Relaxed structures from a DFT study of these cases:
- P on Si's site with added H near the interface of HfO2/SiO2 on Si(001)
- P on Si's site near the interface of HfO2/SiO2 on Si(001)

They can include metastable forms and reference structures, such as a clean host or a free molecule. Learned potentials proposed many of the starting structures, and made any amorphous part.

A periodic cell (H4Hf33O130PSi121, charge -1), relaxed in r2SCAN:
289
Lattice="10.8885 0 0 0 10.8885 0 1.0762 -0.3654 37.9438" pbc="T T T"
O 2.863 2.745 0.104
O 8.326 8.129 0.158
Si 9.469 9.286 0.245
Si 4.04 3.871 0.269
Si 1.602 1.75 0.407
Si 2.012 7.068 0.364
Si 4.111 9.403 0.402
Si 7.209 6.991 0.481
Si 7.52 1.817 0.555
Si 9.191 3.599 0.587
Si 0.25 8.169 1.526
Si 2.837 0.069 1.599
Si 5.683 2.8 1.634
Si 8.496 0.04 1.696
Si 3.038 5.481 1.702
Si 5.643 8.215 1.728
Si 0.113 2.788 1.838
Si 8.319 5.407 1.78
Si 4.281 1.4 2.961
Si 9.793 6.818 2.984
Si 1.54 9.55 2.986
Si 7.045 9.598 3.031
Si 6.935 4.124 3.141
Si 1.571 4.181 3.058
Si 4.353 6.819 3.112
Si 9.795 1.316 3.178
Si 5.641 0.052 4.371
Si 8.359 2.729 4.424
Si 2.94 2.762 4.364
Si 0.225 5.516 4.429
Si 2.924 8.205 4.372
Si 8.413 8.194 4.356
Si 0.268 -0.029 4.479
Si 5.653 5.483 4.521
Si 4.298 9.561 5.745
Si 1.62 1.394 5.773
Si 6.991 1.392 5.772
Si 4.26 4.101 5.799
Si 9.74 4.117 5.761
Si 1.579 6.868 5.778
Si 7.062 6.862 5.783
Si 9.748 9.522 5.787
Si 2.966 0.035 7.14
Si 8.372 0.024 7.103
Si 0.228 2.755 7.113
Si 5.647 2.751 7.141
Si 2.917 5.492 7.136
Si 8.4 5.488 7.142
Si 5.667 8.208 7.126
Si 0.221 8.189 7.161
Si 4.324 1.38 8.517
Si 9.733 1.393 8.46
Si 1.567 4.128 8.492
Si 6.997 4.142 8.482
Si 4.291 6.844 8.496
Si 9.759 6.831 8.527
Si 1.593 9.558 8.499
Si 7.043 9.56 8.487
Si 11.081 0.017 9.821
Si 2.974 2.795 9.825
Si 8.364 2.767 9.806
Si 5.697 0.006 9.861
Si 5.634 5.482 9.87
Si 11.115 5.481 9.884
Si 2.935 8.192 9.884
Si 8.396 8.212 9.872
Si 1.576 1.408 11.089
Si 7.042 1.404 11.196
Si 9.696 4.119 11.186
Si 6.998 6.872 11.212
Si 4.36 9.526 11.236
Si 4.257 4.164 11.267
Si 1.617 6.791 11.267
Si 9.757 9.568 11.267
Si 2.98 0.097 12.42
Si 11.109 2.743 12.443
Si 5.679 2.755 12.542
Si 8.412 0.105 12.605
Si 8.335 5.513 12.551
Si 11.117 8.171 12.62
Si 3.119 5.665 12.706
Si 5.789 8.268 12.684
Si 1.564 4.187 13.666
Si 1.777 9.54 13.789
Si 4.279 1.419 13.884
Si 9.831 1.403 13.908
Si 6.954 4.17 13.929
Si 9.621 6.876 13.984
Si 7.095 9.742 14.075
Si 5.138 7.187 14.694
Si 2.615 2.623 15.018
Si 10.897 5.24 15.048
Si 0.62 0.201 15.122
Si 8.677 3.04 15.149
P 5.048 4.97 15.073
Si 5.16 10.586 15.219
Si 3.454 8.812 15.334
Si 8.055 8.028 15.44
O 1.598 1.436 15.546
O 6.542 7.414 15.646
O 9.808 4.128 15.665
H 0.78 5.85 16.159
O 3.008 3.333 16.438
O 8.041 2.323 16.478
H 5.512 0.172 16.592
O 11.225 10.311 16.553
O 5.425 5.129 16.695
O 2.553 8.739 16.754
O 8.745 8.052 16.963
Si 1.268 9.389 17.521
Si 7.856 2.653 18.04
Si 2.548 3.39 17.968
O 9.969 5.919 18.005
O 1.029 3.993 18.096
O 11.159 8.256 18.123
Si 5.329 4.528 18.172
Si 9.718 7.515 18.151
O 6.397 3.318 18.275
O 9.198 3.46 18.514
O 2.63 1.909 18.598
O 3.789 4.229 18.643
Si 10.458 4.503 18.64
O 1.881 10.251 18.754
O 7.685 1.292 18.872
O 5.933 5.558 19.285
Si 2.01 0.769 19.535
O 9.007 7.77 19.631
O 11.393 1.292 19.901
O 6.672 10.027 19.986
O 10.689 4.748 20.219
Si 7.553 0.492 20.25
O 9.113 0.18 20.624
Si 6.371 5.162 20.795
O 2.881 0.595 20.886
Si 10.388 1.018 21.105
O 7.814 4.516 21.109
Si 9.193 7.987 21.225
Hf 5.992 8.759 21.297
O 5.264 4.138 21.439
O 6.361 6.633 21.512
O 7.003 1.243 21.572
O 10.351 8.945 21.64
O 3.241 5.751 21.676
Hf 9.708 4.458 21.828
O 10.034 2.408 21.943
O 4.137 8.224 21.905
O 9.315 6.569 22.074
O 7.842 8.542 22.058
O 2.814 3.148 22.18
Si 3.872 4.354 22.196
O 1.54 7.687 22.171
O 11.111 0.289 22.363
Si 3.003 7.175 22.384
O 5.413 10.249 22.558
Hf 3.102 1.034 22.788
Hf 0.693 9.231 23.145
O 11.283 4.821 23.155
Hf 7.575 6.617 23.321
O 2.592 9.946 23.301
Hf 6.559 0.859 23.478
O 4.874 1.944 23.558
O 1.582 1.826 23.781
O 6.458 4.994 23.828
O 3.835 4.585 23.859
Hf 10.429 1.543 23.982
O 8.393 1.966 23.991
O 8.85 4.859 23.959
O 5.876 7.602 24.043
O 3.34 7.193 24.059
Hf 4.445 9.187 24.115
Hf 1.834 3.838 24.185
Hf 10.42 6.032 24.736
O 11.453 7.827 24.68
O 10.624 10.597 24.742
O 8.717 7.444 24.783
O 6.211 10.16 24.871
Hf 7.493 3.597 25.011
Hf 5.032 5.918 24.988
O 3.702 0.344 25.065
O 10.978 3.085 25.273
O 6.56 1.677 25.517
O 1.368 5.483 25.48
Hf 4.526 2.199 25.701
O 2.706 3.02 25.916
O 5.58 4.01 25.944
Hf 2.154 7.319 26.015
O 3.711 8.777 26.025
O 6.687 6.28 26.33
O 3.754 6.022 26.514
O 8.593 9.766 26.514
O 9.774 5.997 26.611
Hf 6.815 -0.234 26.729
Hf 8.289 7.586 26.775
Hf 10.512 10.414 26.794
O 1.443 0.776 26.853
O 7.986 3.758 26.903
O 1.278 9.124 26.872
Hf 3.015 10.479 26.9
O 9.909 1.448 27.027
Hf 0.934 2.718 27.164
O 4.68 0.909 27.348
O 6.473 8.839 27.547
Hf 6.501 4.919 27.893
O 9.97 7.953 28.011
O 1.946 6.912 28.076
O 7.251 1.141 28.173
O 10.377 3.915 28.202
O 2.225 3.804 28.327
Hf 8.866 2.495 28.371
O 4.892 3.69 28.473
Hf 3.379 5.476 28.5
O 8.015 6.178 28.549
Hf 9.946 5.858 28.748
O 5.22 6.405 28.849
O 2.769 9.728 28.867
O 10.61 10.338 28.877
Hf 0.83 8.515 28.976
Hf 5.585 1.883 29.197
O 0.915 1.873 29.346
O 7.291 3.472 29.398
Hf 5.754 8.347 29.38
O 5.401 10.507 29.665
O 3.714 1.518 29.89
O 11.06 6.941 30.108
Hf 2.346 2.98 30.202
O 9.268 1.882 30.266
O 2.896 5.121 30.385
O 7.372 8.224 30.355
Hf 3.595 10.376 30.522
Hf 10.89 0.496 30.584
O 9.529 4.671 30.735
O 4.397 8.486 30.884
O 0.915 9.367 30.883
O 5.84 2.508 31.231
Hf 7.918 3.25 31.39
O 1.933 0.865 31.602
O 1.044 3.694 31.654
Si 7.703 8.412 31.926
Si 10.566 4.511 31.956
O 3.492 3.386 32.069
O 7.061 4.934 32.065
Hf 11.157 7.875 32.137
O 9.164 7.848 32.183
O 9.872 0.1 32.274
O 2.386 7.218 32.251
O 7.455 9.958 32.308
Si 4.822 2.603 32.508
Hf 2.504 5.19 32.463
O 7.797 1.711 32.617
O 11.226 5.822 32.618
O 6.494 7.595 32.741
O 3.195 9.843 32.695
Si 8.398 0.253 32.919
O 4.249 1.117 32.87
O 4.716 5.951 32.938
Si 2.733 0.481 32.991
Hf 4.046 7.959 32.952
O 9.744 3.601 33.057
Si 6.367 5.944 33.085
O 5.436 3.318 33.837
O 11.183 8.734 33.918
O 1.912 0.785 34.31
O 2.43 5.212 34.42
O 8.25 0.076 34.541
O 7.179 5.845 34.495
Si 9.969 3.449 34.722
O 3.404 7.631 34.805
O 11.496 2.892 35.051
O 8.77 2.522 35.24
O 9.246 7.479 35.22
O 3.475 2.55 35.305
O 9.627 4.926 35.267
Si 1.945 1.967 35.437
Si 5.103 2.807 35.37
Si 2.431 6.468 35.44
Si 10.742 8.154 35.353
O 6.185 1.575 35.512
Si 8.475 6.074 35.466
Si 7.799 1.252 35.557
O 11.809 6.993 35.71
O 5.434 3.822 36.599
O 10.802 9.241 36.584
O 1.857 1.282 36.898
O 2.86 5.907 36.9
O 7.856 6.012 36.962
O 8.155 0.796 37.05
H 5.834 9.607 37.131
H 10.746 3.651 37.196
O 4.106 7.902 37.857

A periodic cell (H4Hf33O130PSi121, charge +1), relaxed in r2SCAN:
289
Lattice="10.8885 0 0 0 10.8885 0 1.0762 -0.3654 37.9438" pbc="T T T"
O 2.86 2.708 0.145
O 8.321 8.091 0.202
Si 4.038 3.834 0.276
Si 9.464 9.247 0.254
Si 1.593 1.714 0.4
Si 2.005 7.023 0.359
Si 4.108 9.363 0.403
Si 7.515 1.774 0.549
Si 7.201 6.949 0.482
Si 9.187 3.553 0.589
Si 0.244 8.12 1.529
Si 2.826 0.026 1.594
Si 5.679 2.752 1.638
Si 8.484 -0.005 1.703
Si 3.03 5.438 1.71
Si 5.634 8.169 1.732
Si 0.102 2.738 1.843
Si 8.309 5.356 1.779
Si 4.274 1.347 2.958
Si 9.786 6.762 2.981
Si 1.534 9.502 2.982
Si 7.035 9.544 3.035
Si 1.563 4.129 3.058
Si 6.933 4.072 3.143
Si 4.345 6.776 3.118
Si 9.786 1.267 3.182
Si 5.627 -0.006 4.371
Si 2.93 2.704 4.36
Si 8.351 2.675 4.429
Si 0.212 5.457 4.428
Si 8.402 8.13 4.355
Si 2.912 8.16 4.375
Si 5.651 5.432 4.517
Si 0.26 10.804 4.478
Si 1.611 1.336 5.777
Si 6.982 1.328 5.767
Si 4.256 4.046 5.782
Si 9.737 4.055 5.767
Si 1.565 6.813 5.77
Si 7.061 6.795 5.797
Si 4.284 9.509 5.755
Si 9.737 9.46 5.776
Si 8.362 -0.046 7.092
Si 0.218 2.689 7.122
Si 5.635 2.693 7.122
Si 2.912 5.435 7.112
Si 5.654 8.144 7.125
Si 2.948 -0.02 7.158
Si 8.4 5.409 7.163
Si 11.089 8.124 7.153
Si 4.317 1.345 8.516
Si 9.72 1.309 8.457
Si 6.995 4.039 8.488
Si 1.578 4.077 8.474
Si 4.276 6.77 8.487
Si 9.755 6.769 8.541
Si 1.56 9.488 8.498
Si 7.031 9.494 8.478
Si 11.048 -0.064 9.834
Si 5.695 -0.037 9.837
Si 8.345 2.646 9.825
Si 2.957 2.749 9.836
Si 5.634 5.404 9.846
Si 11.137 5.409 9.878
Si 2.924 8.132 9.866
Si 8.361 8.135 9.873
Si 1.563 1.342 11.067
Si 9.712 4.026 11.129
Si 6.961 6.777 11.209
Si 4.332 9.503 11.174
Si 7.04 1.267 11.256
Si 4.326 4.068 11.279
Si 1.589 6.779 11.285
Si 9.7 9.479 11.276
Si 2.961 0.045 12.402
Si 11.064 2.629 12.413
Si 8.362 5.4 12.478
Si 5.682 2.628 12.599
Si 11.06 8.119 12.64
Si 5.65 8.161 12.619
Si 8.326 -0.108 12.716
Si 2.999 5.463 12.676
Si 1.498 4.019 13.723
Si 1.654 9.571 13.754
Si 4.265 1.29 13.928
Si 9.821 1.259 13.899
Si 7.185 3.916 13.857
Si 9.617 6.724 13.963
Si 4.217 7.008 14.122
Si 6.925 9.441 14.174
O 6.26 4.791 14.97
Si 2.617 2.507 15.065
Si 10.901 5.147 15.099
Si 0.572 0.179 15.15
Si 8.793 2.852 15.205
Si 3.216 8.828 15.312
Si 5.062 10.418 15.291
P 5.935 6.236 15.481
Si 7.99 7.682 15.46
O 1.591 1.364 15.635
O 9.854 4.012 15.714
H 0.804 5.818 16.152
O 3.075 3.353 16.373
O 8.145 2.167 16.536
O 11.099 10.277 16.533
H 5.393 -0.023 16.673
O 2.387 8.689 16.747
O 5.352 6 16.926
O 8.591 7.861 16.988
Si 1.154 9.422 17.56
O 6.549 3.785 17.732
Si 2.635 3.457 17.932
Si 7.838 2.808 18.001
O 10.019 5.909 17.993
O 1.106 4.043 18.068
Si 5.407 4.85 18.137
Si 9.643 7.467 18.207
O 11.019 8.322 18.161
O 9.247 3.477 18.487
O 3.894 4.372 18.475
O 2.731 1.998 18.606
Si 10.522 4.505 18.664
O 1.831 10.367 18.683
O 7.285 1.696 19.015
O 5.999 5.645 19.387
Si 2.049 0.858 19.537
O 8.903 7.722 19.645
O 0.576 1.434 19.917
O 6.659 10.169 19.982
O 10.734 4.768 20.226
O 9.11 0.428 20.326
Si 7.494 0.667 20.252
O 2.919 0.62 20.868
Si 6.408 5.239 20.904
Si 10.363 1.137 21.045
O 7.847 4.568 21.122
Si 9.178 8.039 21.229
Hf 6.006 8.885 21.329
O 5.287 4.197 21.468
O 10.381 8.992 21.492
O 6.402 6.724 21.572
O 7.087 1.273 21.679
O 3.264 5.804 21.66
O 10.017 2.496 21.926
Hf 9.735 4.536 21.864
O 4.161 8.277 21.857
O 9.319 6.647 22.104
O 1.56 7.75 22.118
O 7.866 8.656 22.069
O 2.855 3.187 22.172
Si 3.885 4.414 22.215
O 10.962 0.32 22.313
Si 3.023 7.238 22.359
O 5.377 10.343 22.584
Hf 3.152 1.078 22.795
Hf 0.679 9.274 23.086
O 11.306 4.883 23.157
O 2.563 10.002 23.27
Hf 7.586 6.711 23.383
Hf 6.577 0.902 23.566
O 4.899 2.011 23.601
O 1.574 1.846 23.71
O 6.475 5.068 23.821
O 3.828 4.655 23.864
Hf 10.421 1.573 23.967
O 8.402 2.031 24.024
O 8.866 4.923 23.969
O 3.348 7.264 24.033
O 5.878 7.68 24.071
Hf 4.426 9.249 24.14
Hf 1.838 3.863 24.185
O 11.473 7.87 24.631
O 10.632 10.63 24.724
Hf 10.433 6.084 24.758
O 8.749 7.518 24.819
O 6.215 10.195 24.899
O 3.708 0.371 25.048
Hf 7.5 3.659 25.023
Hf 5.038 5.972 24.993
O 10.998 3.112 25.255
O 1.381 5.52 25.481
O 6.577 1.716 25.564
Hf 4.54 2.239 25.738
O 2.71 3.042 25.897
O 5.581 4.055 25.924
Hf 2.153 7.36 26.008
O 3.711 8.814 26.033
O 6.71 6.298 26.322
O 3.757 6.072 26.508
O 8.595 9.81 26.538
O 9.794 6.032 26.628
Hf 6.806 -0.217 26.774
O 1.448 0.81 26.841
Hf 8.294 7.627 26.812
Hf 10.516 10.457 26.785
O 7.992 3.791 26.913
O 1.268 9.149 26.865
Hf 3.008 10.509 26.911
O 9.917 1.49 27.024
Hf 0.928 2.748 27.163
O 4.685 0.909 27.351
O 6.492 8.836 27.561
Hf 6.504 4.944 27.9
O 9.957 7.976 28.045
O 1.941 6.94 28.069
O 7.261 1.159 28.199
O 10.382 3.941 28.209
O 2.237 3.819 28.316
Hf 8.87 2.521 28.382
O 4.902 3.682 28.439
Hf 3.365 5.505 28.491
O 8.014 6.199 28.56
Hf 9.946 5.878 28.767
O 5.215 6.409 28.846
O 2.76 9.753 28.865
O 10.618 10.367 28.867
Hf 0.825 8.54 28.979
Hf 5.593 1.906 29.209
O 0.92 1.895 29.341
O 7.292 3.496 29.407
Hf 5.757 8.349 29.394
O 5.402 10.502 29.654
O 3.723 1.53 29.896
O 11.071 6.957 30.118
Hf 2.352 2.994 30.198
O 9.273 1.906 30.274
O 2.903 5.135 30.377
O 7.371 8.217 30.372
Hf 3.6 10.385 30.52
Hf 10.894 0.515 30.582
O 9.53 4.688 30.746
O 4.394 8.491 30.89
O 0.909 9.385 30.885
O 5.846 2.519 31.239
Hf 7.923 3.264 31.398
O 1.936 0.879 31.601
O 1.05 3.712 31.65
Si 7.702 8.421 31.94
Si 10.571 4.524 31.962
O 3.498 3.401 32.067
O 7.062 4.945 32.076
Hf 11.156 7.887 32.138
O 9.164 7.862 32.203
O 9.874 0.108 32.269
O 2.386 7.232 32.26
O 7.451 9.971 32.303
Si 4.823 2.614 32.511
Hf 2.509 5.205 32.455
O 7.803 1.725 32.631
O 11.228 5.835 32.627
O 3.197 9.854 32.697
O 6.493 7.608 32.761
Si 8.401 0.261 32.913
O 4.248 1.132 32.881
O 4.714 5.961 32.942
Si 2.734 0.491 32.989
Hf 4.045 7.971 32.961
O 9.756 3.605 33.065
Si 6.364 5.955 33.091
O 5.431 3.323 33.849
O 11.188 8.727 33.936
O 1.911 0.788 34.31
O 2.428 5.201 34.417
O 8.258 0.07 34.537
O 7.172 5.844 34.506
Si 9.974 3.444 34.724
O 3.405 7.622 34.82
O 11.499 2.891 35.073
O 9.247 7.468 35.248
O 3.478 2.539 35.335
O 8.783 2.513 35.26
O 9.627 4.916 35.284
Si 1.945 1.962 35.437
Si 5.105 2.795 35.371
Si 2.432 6.454 35.436
Si 10.745 8.136 35.361
Si 7.805 1.242 35.549
O 6.192 1.569 35.519
Si 8.473 6.061 35.467
O 11.815 6.981 35.736
O 5.433 3.796 36.623
O 10.796 9.216 36.609
O 1.852 1.265 36.902
O 2.859 5.872 36.899
O 8.15 0.768 37.049
O 7.85 5.985 36.969
H 5.838 9.568 37.139
H 10.758 3.615 37.209
O 4.102 7.861 37.88

A periodic cell (H4Hf33O130PSi121, charge -1), relaxed in r2SCAN:
289
Lattice="10.8885 0 0 0 10.8885 0 1.0762 -0.3654 37.9438" pbc="T T T"
O 2.854 2.703 0.103
O 8.323 8.082 0.161
Si 4.031 3.83 0.282
Si 9.46 9.245 0.259
Si 1.591 1.711 0.407
Si 1.998 7.023 0.368
Si 4.099 9.357 0.401
Si 7.199 6.951 0.487
Si 7.505 1.771 0.558
Si 9.175 3.546 0.591
Si 0.24 8.12 1.533
Si 2.822 0.022 1.595
Si 5.67 2.748 1.642
Si 8.474 -0.008 1.702
Si 3.018 5.435 1.709
Si 5.628 8.169 1.73
Si 0.099 2.737 1.84
Si 8.305 5.357 1.777
Si 4.266 1.345 2.963
Si 9.782 6.761 2.982
Si 1.527 9.504 2.985
Si 7.027 9.544 3.035
Si 1.554 4.128 3.062
Si 6.926 4.073 3.14
Si 4.334 6.775 3.112
Si 9.778 1.265 3.179
Si 8.396 8.13 4.346
Si 5.624 -0.006 4.372
Si 2.92 2.703 4.361
Si 8.341 2.673 4.425
Si 0.207 5.458 4.43
Si 2.904 8.158 4.372
Si 5.638 5.433 4.506
Si 0.25 10.805 4.476
Si 1.601 1.336 5.774
Si 6.977 1.329 5.773
Si 4.251 4.044 5.782
Si 9.723 4.055 5.766
Si 1.562 6.814 5.771
Si 7.048 6.797 5.775
Si 4.279 9.507 5.754
Si 9.727 9.46 5.776
Si 8.355 -0.044 7.1
Si 0.21 2.691 7.12
Si 5.627 2.689 7.131
Si 2.911 5.436 7.112
Si 8.367 5.411 7.144
Si 5.661 8.147 7.117
Si 2.939 -0.019 7.151
Si 11.08 8.121 7.151
Si 4.304 1.339 8.524
Si 9.715 1.315 8.463
Si 6.986 4.038 8.495
Si 1.566 4.079 8.466
Si 4.292 6.771 8.474
Si 9.711 6.773 8.51
Si 1.558 9.49 8.486
Si 7.018 9.503 8.486
Si 11.047 -0.07 9.827
Si 8.335 2.647 9.84
Si 2.947 2.756 9.835
Si 11.092 5.415 9.826
Si 2.935 8.133 9.828
Si 5.68 -0.035 9.863
Si 5.635 5.407 9.854
Si 8.345 8.136 9.864
Si 1.56 1.337 11.066
Si 9.7 4.041 11.138
Si 1.563 6.777 11.175
Si 6.961 6.785 11.219
Si 4.329 9.472 11.196
Si 7.027 1.281 11.289
Si 4.304 4.077 11.28
Si 9.691 9.483 11.263
Si 2.962 0.042 12.403
Si 11.046 2.618 12.408
Si 8.383 5.439 12.494
Si 5.689 2.675 12.636
Si 2.924 5.499 12.582
Si 11.092 8.109 12.562
Si 5.614 8.105 12.655
Si 8.303 10.747 12.725
Si 1.505 4.013 13.682
Si 1.632 9.568 13.729
Si 4.291 1.266 13.931
Si 9.777 1.27 13.897
Si 7.157 4.03 13.902
Si 9.674 6.784 13.934
Si 4.122 6.92 14.111
Si 6.956 9.362 14.185
Si 2.626 2.499 15.031
O 6.234 4.911 14.996
Si 0.554 0.184 15.13
Si 10.923 5.16 15.052
Si 8.78 2.916 15.182
Si 3.193 8.783 15.259
Si 5.059 10.336 15.261
P 5.874 6.375 15.515
Si 8.047 7.612 15.492
O 1.577 1.376 15.612
O 9.886 4.03 15.716
H 0.84 5.795 16.123
O 3.075 3.339 16.363
O 8.162 2.207 16.534
O 11.123 10.298 16.551
H 5.342 -0.102 16.657
O 2.391 8.67 16.736
O 5.314 6.027 16.979
O 8.675 7.958 17.018
Si 1.188 9.427 17.541
O 6.537 3.786 17.773
Si 2.645 3.457 17.909
Si 7.846 2.834 17.984
O 10.061 5.946 18.016
O 1.114 4.033 18.084
Si 5.391 4.867 18.124
Si 9.691 7.511 18.207
O 11.072 8.356 18.235
O 9.242 3.514 18.512
O 3.888 4.362 18.496
O 2.749 2.007 18.613
Si 10.535 4.524 18.641
O 1.879 10.362 18.685
O 7.331 1.705 19.018
O 5.979 5.634 19.412
Si 2.072 0.856 19.512
O 8.938 7.723 19.671
O 0.595 1.425 19.916
O 6.683 10.177 19.995
Si 7.516 0.68 20.245
O 10.744 4.766 20.225
O 9.126 0.415 20.368
O 2.93 0.632 20.869
Si 6.403 5.225 20.906
Si 10.393 1.133 21.044
O 7.847 4.575 21.165
Si 9.191 8.03 21.241
Hf 6.025 8.87 21.301
O 5.295 4.18 21.5
O 6.392 6.708 21.594
O 10.369 9.001 21.554
O 7.093 1.285 21.676
O 3.276 5.805 21.676
Hf 9.752 4.535 21.84
O 10.039 2.489 21.937
O 4.18 8.28 21.907
O 9.34 6.643 22.133
O 1.573 7.755 22.131
O 7.862 8.632 22.077
O 2.843 3.195 22.187
Si 3.889 4.41 22.224
O 11.013 0.329 22.317
Si 3.032 7.237 22.374
O 5.414 10.322 22.578
Hf 3.146 1.079 22.779
Hf 0.694 9.281 23.101
O 11.308 4.879 23.168
O 2.585 10.006 23.281
Hf 7.588 6.688 23.378
Hf 6.585 0.899 23.549
O 4.899 1.997 23.593
O 1.587 1.847 23.733
O 6.476 5.051 23.843
O 3.834 4.645 23.878
Hf 10.432 1.577 23.957
O 8.411 2.023 24.031
O 8.868 4.917 23.993
O 3.349 7.252 24.05
O 5.887 7.659 24.101
Hf 4.448 9.236 24.128
Hf 1.842 3.863 24.191
O 11.478 7.873 24.643
O 10.635 10.633 24.726
Hf 10.434 6.086 24.752
O 8.744 7.513 24.823
O 6.225 10.19 24.897
Hf 7.51 3.651 25.029
Hf 5.044 5.963 25.006
O 3.72 0.368 25.065
O 11.001 3.107 25.264
O 1.38 5.521 25.489
O 6.579 1.71 25.56
Hf 4.542 2.232 25.727
O 2.716 3.041 25.909
O 5.588 4.046 25.948
Hf 2.16 7.358 26.011
O 3.718 8.811 26.033
O 6.71 6.296 26.342
O 3.759 6.065 26.519
O 8.602 9.808 26.54
O 9.797 6.034 26.629
Hf 6.815 -0.212 26.765
O 1.454 0.806 26.845
Hf 8.297 7.623 26.811
Hf 10.524 10.455 26.785
O 7.998 3.788 26.923
O 1.276 9.149 26.87
Hf 3.02 10.507 26.909
O 9.923 1.485 27.034
Hf 0.935 2.744 27.164
O 4.691 0.918 27.358
O 6.489 8.847 27.562
Hf 6.509 4.94 27.91
O 9.962 7.977 28.045
O 1.95 6.943 28.076
O 7.266 1.16 28.2
O 10.389 3.939 28.209
O 2.237 3.823 28.32
Hf 8.876 2.52 28.387
O 4.901 3.695 28.466
Hf 3.373 5.503 28.499
O 8.021 6.196 28.568
Hf 9.953 5.877 28.765
O 5.22 6.415 28.854
O 2.768 9.753 28.871
O 10.623 10.366 28.869
Hf 0.83 8.538 28.982
Hf 5.595 1.905 29.212
O 0.923 1.893 29.342
O 7.297 3.491 29.412
Hf 5.753 8.356 29.392
O 5.407 10.514 29.667
O 3.721 1.532 29.893
O 11.077 6.953 30.115
Hf 2.353 2.996 30.199
O 9.281 1.905 30.277
O 2.901 5.136 30.381
O 7.369 8.218 30.365
Hf 3.603 10.39 30.527
Hf 10.897 0.512 30.585
O 9.532 4.688 30.741
O 4.394 8.496 30.889
O 0.908 9.382 30.887
O 5.843 2.521 31.24
Hf 7.924 3.263 31.405
O 1.936 0.875 31.598
O 1.047 3.706 31.65
Si 7.702 8.414 31.934
Si 10.569 4.52 31.961
O 3.495 3.398 32.065
O 7.059 4.946 32.067
Hf 11.157 7.886 32.146
O 9.164 7.852 32.187
O 9.872 0.105 32.267
O 2.385 7.23 32.256
O 7.455 9.964 32.298
Si 4.821 2.613 32.514
Hf 2.506 5.201 32.462
O 7.798 1.714 32.616
O 11.227 5.831 32.624
O 3.193 9.851 32.696
O 6.492 7.604 32.754
Si 8.399 0.256 32.915
O 4.247 1.124 32.864
O 4.712 5.96 32.935
Si 2.731 0.489 32.991
Hf 4.042 7.968 32.966
O 9.745 3.603 33.055
Si 6.362 5.951 33.09
O 5.429 3.322 33.846
O 11.173 8.734 33.929
O 1.903 0.785 34.304
O 2.432 5.203 34.415
O 8.25 0.067 34.532
O 7.169 5.84 34.499
Si 9.966 3.441 34.725
O 3.398 7.62 34.812
O 11.494 2.887 35.049
O 8.767 2.51 35.236
O 9.238 7.467 35.222
O 3.47 2.538 35.305
O 9.62 4.917 35.267
Si 1.939 1.958 35.44
Si 5.098 2.795 35.376
Si 2.425 6.452 35.443
Si 10.733 8.14 35.361
O 6.181 1.562 35.499
Si 8.467 6.062 35.471
Si 7.795 1.238 35.553
O 11.802 6.975 35.7
O 5.429 3.796 36.614
O 10.794 9.215 36.6
O 1.848 1.26 36.893
O 2.844 5.874 36.896
O 8.144 0.768 37.042
O 7.843 5.986 36.963
H 5.821 9.558 37.127
H 10.725 3.591 37.195
O 4.097 7.853 37.858
